We ran HISS on a gold atom occupying a hafnium lattice site (AuHf) in monoclinic HfO₂ (space group P2₁/c, No. 14) (total spin moment of 1 μB in the -4 charge state and 0 μB in the -5 charge state) (remark: it has rearranged away from the named sites; one charge is never the lowest (negative U); an unsure charge correction) and found that its total mass-weighted distortion ΔQ (-4/-5) is 5.14 amu^½ Å and its maximum atomic displacement between charge states -4 and -5 is 0.31 angstrom.